Compound & Case & Theory & Remark & Shortest bond length Ta-N [Å] & Longest bond length Ta-N [Å] & Bond length Ta-Se (to the adsorbate) [Å] \\
\hline
clean, distorted cubic TaN(100) surface & surface Ta atom (bonded to 4 N, and to Se of the adsorbate; 0.6 Å below the adsorbate-free surface's top heavy atom) beside reacted H2Se (split into HSe (on Ta) and H (on N)), coverage 0.65 per nm² & r2SCAN+rVV10 & the thin slab distorts; the surface is metastable, as it has a lower form; other products may be lower & 2.21 & 2.29 & 2.96 \\